Computed values

According to r2SCAN shifted to the HSE06 gap, tetragonal Ti<sub>3</sub>Ni<sub>4</sub>Bi<sub>2</sub>Sb<sub>2</sub> [I-42m, #121] has a static index of refraction (electronic only) of 4.52, a high-frequency dielectric constant ε<sub>∞</sub> of 20.4, a RI at 589 nm of 4.77, a long-wavelength birefringence of 0.025, a Δn at 589 nm of 0.246 and a direct absorption edge (α = 1 μm⁻¹) of 1.30 eV.
At the r2SCAN+rVV10 level, rhombohedral Hf<sub>3</sub>NbS<sub>8</sub> [R-3m, #166] shows a Bader partial charge averaged over Hf sites of 2.21 e, a Bader partial charge averaged over Nb sites of 1.94 e and a Bader partial charge averaged over S sites of -1.07 e.